Simulation summary

TaMo2SnS8 in P-6m2, neutral S monovacancy (site 4 of 4), 36-atom supercell by SCAN+rVV10 => D(E) averaged from about 0.4 eV below to about 0.4 eV above EF 0.128 states/eV per atom